DFT results

r2SCAN+rVV10 and r2SCAN gives Ga$_2$Te$_3$ (Cc) (remark: signs depend on the cell's orientation) a piezoelectric charge coefficient d31 of -0.6 pC/N, a piezoelectric charge coefficient d32 of -1.4 pC/N, a piezoelectric charge coefficient d33 of -0.3 pC/N and a piezoelectric charge coefficient d35 of -0.1 pC/N.

r2SCAN meta-GGA predicts that La$_3$MgAlS$_7$ (P6$_3$) (remark: signs depend on the cell's orientation) has a piezoelectric charge coefficient d14 of -0.9 pC/N, a piezoelectric charge coefficient d15 of 2.4 pC/N, a piezoelectric charge coefficient d31 of 15.3 pC/N and a piezoelectric charge coefficient d33 of -46.9 pC/N.

r2SCAN+rVV10 and r2SCAN predicts that Ag$_2$SiSe$_3$ (Cc) (remark: signs depend on the cell's orientation) has a piezoelectric charge coefficient d11 of -0.6 pC/N, a piezoelectric charge coefficient d12 of 1.0 pC/N, a piezoelectric charge coefficient d13 of 2.1 pC/N, a piezoelectric charge coefficient d15 of -6.7 pC/N, a piezoelectric charge coefficient d24 of -4.6 pC/N and a piezoelectric charge coefficient d26 of 2.5 pC/N.

r2SCAN meta-GGA gives HfZr$_2$Pt$_4$Sb$_4$ (I-42m) (remark: signs depend on the cell's orientation) a piezoelectric charge coefficient d14 of 0.7 pC/N and a piezoelectric charge coefficient d36 of 0.9 pC/N.

r2SCAN+rVV10 and r2SCAN predicts that Ag$_2$Al$_2$Te$_3$S (C2) (remark: signs depend on the cell's orientation) has a piezoelectric charge coefficient d14 of -2.9 pC/N, a piezoelectric charge coefficient d16 of -3.9 pC/N, a piezoelectric charge coefficient d21 of -3.6 pC/N, a piezoelectric charge coefficient d22 of -1.5 pC/N, a piezoelectric charge coefficient d23 of 6.7 pC/N and a piezoelectric charge coefficient d25 of 2.4 pC/N.

r2SCAN+U and HSE06 predicts that BaLaBiNiO6 (P1) (remark: signs depend on the cell's orientation) has a piezoelectric charge coefficient d31 of -1.7 pC/N, a piezoelectric charge coefficient d32 of 2.1 pC/N, a piezoelectric charge coefficient d33 of -0.9 pC/N, a piezoelectric charge coefficient d34 of 2.7 pC/N, a piezoelectric charge coefficient d35 of -4.3 pC/N and a piezoelectric charge coefficient d36 of -0.5 pC/N.

r2SCAN meta-GGA predicts that Ca4TbO(BO3)3 (Cm) (remark: signs depend on the cell's orientation) has a piezoelectric charge coefficient d31 of 2.7 pC/N, a piezoelectric charge coefficient d32 of 3.3 pC/N, a piezoelectric charge coefficient d33 of -3.7 pC/N and a piezoelectric charge coefficient d35 of -1.8 pC/N.

r2SCAN meta-GGA gives LaBiCu$_2$O$_2$S$_2$ (P4mm) (remark: signs depend on the cell's orientation) a piezoelectric charge coefficient d15 of -70.5 pC/N, a piezoelectric charge coefficient d31 of -0.4 pC/N and a piezoelectric charge coefficient d33 of -5.1 pC/N.

r2SCAN+rVV10 and r2SCAN predicts that CuBe$_2$GaTe$_4$ (I-42m) (remark: signs depend on the cell's orientation) has a piezoelectric charge coefficient d14 of -3.9 pC/N and a piezoelectric charge coefficient d36 of -2.2 pC/N.

r2SCAN meta-GGA predicts that Ba$_3$Sc$_2$Ge$_4$O$_{14}$ (C2) (remark: signs depend on the cell's orientation) has a piezoelectric charge coefficient d34 of 2.1 pC/N and a piezoelectric charge coefficient d36 of 4.0 pC/N.

r2SCAN meta-GGA predicts that Sr$_2$ScInS$_5$ (Cmc2$_1$) (remark: signs depend on the cell's orientation) has a piezoelectric charge coefficient d15 of 8.0 pC/N, a piezoelectric charge coefficient d24 of 7.6 pC/N, a piezoelectric charge coefficient d31 of -0.8 pC/N, a piezoelectric charge coefficient d32 of 1.4 pC/N and a piezoelectric charge coefficient d33 of 9.6 pC/N.

r2SCAN+rVV10 and r2SCAN predicts that Ag2MgTiSe4 (I-4) (remark: signs depend on the cell's orientation) has a piezoelectric charge coefficient d14 of 24.6 pC/N, a piezoelectric charge coefficient d15 of -7.2 pC/N, a piezoelectric charge coefficient d31 of -1.8 pC/N and a piezoelectric charge coefficient d36 of 13.8 pC/N.

r2SCAN+rVV10 and r2SCAN predicts that Cs$_2$Ag$_2$ZrTe$_4$ (C222) (remark: signs depend on the cell's orientation) has a piezoelectric charge coefficient d14 of 1.5 pC/N, a piezoelectric charge coefficient d25 of 6.4 pC/N and a piezoelectric charge coefficient d36 of 1.7 pC/N.

r2SCAN meta-GGA predicts that Ag$_2$CdSiSe$_2$S$_2$ (Fmm2) (remark: signs depend on the cell's orientation) has a piezoelectric charge coefficient d15 of -12.8 pC/N, a piezoelectric charge coefficient d24 of 16.2 pC/N, a piezoelectric charge coefficient d31 of -4.9 pC/N, a piezoelectric charge coefficient d32 of 4.8 pC/N and a piezoelectric charge coefficient d33 of 0.2 pC/N.

r2SCAN meta-GGA predicts that Sr$_7$H$_{12}$Br$_2$ (P-6) (remark: signs depend on the cell's orientation) has a piezoelectric charge coefficient d11 of 1.9 pC/N and a piezoelectric charge coefficient d22 of 1.4 pC/N.

r2SCAN+rVV10 and r2SCAN gives Al$_3$AsTe$_3$ (Cm) (remark: signs depend on the cell's orientation) a piezoelectric charge coefficient d31 of 0.7 pC/N, a piezoelectric charge coefficient d32 of 1.0 pC/N, a piezoelectric charge coefficient d33 of -0.2 pC/N and a piezoelectric charge coefficient d35 of -1.7 pC/N.

r2SCAN+rVV10 and r2SCAN predicts that Sn$_3$GeSe$_4$ (Pm) (remark: signs depend on the cell's orientation) has a piezoelectric charge coefficient d31 of -0.5 pC/N, a piezoelectric charge coefficient d32 of -0.7 pC/N, a piezoelectric charge coefficient d33 of -7.0 pC/N and a piezoelectric charge coefficient d35 of -1.9 pC/N.

r2SCAN+U and HSE06 gives NiGeO$_2$ (P1) (remark: signs depend on the cell's orientation) a piezoelectric charge coefficient d11 of 1.9 pC/N, a piezoelectric charge coefficient d12 of 11.3 pC/N, a piezoelectric charge coefficient d13 of 39.1 pC/N, a piezoelectric charge coefficient d14 of -30.9 pC/N, a piezoelectric charge coefficient d15 of 69.0 pC/N and a piezoelectric charge coefficient d16 of -33.4 pC/N.

r2SCAN+rVV10 and r2SCAN gives Sr$_4$SnSe$_5$ (I4) (remark: signs depend on the cell's orientation) a piezoelectric charge coefficient d14 of 3.8 pC/N, a piezoelectric charge coefficient d15 of -5.8 pC/N, a piezoelectric charge coefficient d31 of -0.9 pC/N and a piezoelectric charge coefficient d33 of -2.5 pC/N.

r2SCAN meta-GGA predicts that CdZn2O3 (Cc) (remark: signs depend on the cell's orientation) has a piezoelectric charge coefficient d31 of -5.3 pC/N, a piezoelectric charge coefficient d32 of -5.4 pC/N, a piezoelectric charge coefficient d33 of 11.3 pC/N and a piezoelectric charge coefficient d35 of 2.4 pC/N.

r2SCAN+U and HSE06 gives Li2CoSiO4 (Pna21) (remark: signs depend on the cell's orientation) a piezoelectric charge coefficient d15 of 6.2 pC/N, a piezoelectric charge coefficient d24 of 5.2 pC/N, a piezoelectric charge coefficient d31 of 3.2 pC/N, a piezoelectric charge coefficient d32 of 4.1 pC/N and a piezoelectric charge coefficient d33 of -8.2 pC/N.

r2SCAN meta-GGA predicts that CaZnO$_2$ (Pna2$_1$) (remark: signs depend on the cell's orientation) has a piezoelectric charge coefficient d15 of -8.0 pC/N, a piezoelectric charge coefficient d24 of -6.6 pC/N, a piezoelectric charge coefficient d31 of -34.8 pC/N, a piezoelectric charge coefficient d32 of -144 pC/N and a piezoelectric charge coefficient d33 of 248 pC/N.

r2SCAN meta-GGA gives Lu$_3$Y$_{13}$O$_{24}$ (P1) (remark: signs depend on the cell's orientation) a piezoelectric charge coefficient d31 of 0.0 pC/N, a piezoelectric charge coefficient d32 of 0.0 pC/N, a piezoelectric charge coefficient d33 of 0.1 pC/N, a piezoelectric charge coefficient d34 of 0.1 pC/N, a piezoelectric charge coefficient d35 of 0.0 pC/N and a piezoelectric charge coefficient d36 of 0.1 pC/N.

r2SCAN+rVV10 and r2SCAN gives chalcopyrite LiInTe$_2$ (remark: signs depend on the cell's orientation) a piezoelectric charge coefficient d14 of 3.8 pC/N and a piezoelectric charge coefficient d36 of 4.7 pC/N.

r2SCAN meta-GGA predicts that MgZnSeS (R3m) (remark: signs depend on the cell's orientation) has a piezoelectric charge coefficient d15 of 3.5 pC/N, a piezoelectric charge coefficient d22 of 1.7 pC/N, a piezoelectric charge coefficient d31 of 1.5 pC/N and a piezoelectric charge coefficient d33 of -3.1 pC/N.

r2SCAN+U and HSE06 gives Zn2V3O8 (P1) (remark: signs depend on the cell's orientation) a piezoelectric charge coefficient d11 of -9.3 pC/N, a piezoelectric charge coefficient d12 of -0.2 pC/N, a piezoelectric charge coefficient d13 of 2.1 pC/N, a piezoelectric charge coefficient d14 of 3.4 pC/N, a piezoelectric charge coefficient d15 of 10.9 pC/N and a piezoelectric charge coefficient d16 of -3.3 pC/N.

r2SCAN meta-GGA predicts that Sc$_2$WO$_6$ (P321) (remark: signs depend on the cell's orientation) has a piezoelectric charge coefficient d11 of 1.7 pC/N and a piezoelectric charge coefficient d14 of -11.1 pC/N.

r2SCAN+rVV10 and r2SCAN gives Mg2HgTe3 (Cc) (remark: signs depend on the cell's orientation) a piezoelectric charge coefficient d11 of 2.8 pC/N, a piezoelectric charge coefficient d12 of -2.5 pC/N, a piezoelectric charge coefficient d13 of -0.2 pC/N, a piezoelectric charge coefficient d15 of 4.5 pC/N, a piezoelectric charge coefficient d24 of 5.6 pC/N and a piezoelectric charge coefficient d26 of -4.5 pC/N.

r2SCAN+U and HSE06 gives MgV5O10 (P1) (remark: signs depend on the cell's orientation) a piezoelectric charge coefficient d11 of -1.3 pC/N, a piezoelectric charge coefficient d12 of 2.0 pC/N, a piezoelectric charge coefficient d13 of 0.3 pC/N, a piezoelectric charge coefficient d14 of -0.8 pC/N, a piezoelectric charge coefficient d15 of -5.1 pC/N and a piezoelectric charge coefficient d16 of -1.6 pC/N.

r2SCAN meta-GGA gives BiZn$_2$ScO$_6$ (R3) (remark: signs depend on the cell's orientation) a piezoelectric charge coefficient d11 of -0.9 pC/N, a piezoelectric charge coefficient d14 of -1.9 pC/N, a piezoelectric charge coefficient d15 of 7.9 pC/N, a piezoelectric charge coefficient d22 of -0.5 pC/N, a piezoelectric charge coefficient d31 of 2.6 pC/N and a piezoelectric charge coefficient d33 of 1.4 pC/N.

r2SCAN meta-GGA gives In$_4$Sn$_3$O$_{12}$ (P1) (remark: signs depend on the cell's orientation) a piezoelectric charge coefficient d31 of 2.6 pC/N, a piezoelectric charge coefficient d32 of 0.0 pC/N, a piezoelectric charge coefficient d33 of -5.1 pC/N, a piezoelectric charge coefficient d34 of 8.4 pC/N, a piezoelectric charge coefficient d35 of 2.5 pC/N and a piezoelectric charge coefficient d36 of -0.3 pC/N.

r2SCAN meta-GGA predicts that Cu$_2$Al$_2$Se$_3$S (C2) (remark: signs depend on the cell's orientation) has a piezoelectric charge coefficient d14 of 0.1 pC/N, a piezoelectric charge coefficient d16 of -0.9 pC/N, a piezoelectric charge coefficient d21 of -0.9 pC/N, a piezoelectric charge coefficient d22 of 0.6 pC/N, a piezoelectric charge coefficient d23 of 0.9 pC/N and a piezoelectric charge coefficient d25 of 0.3 pC/N.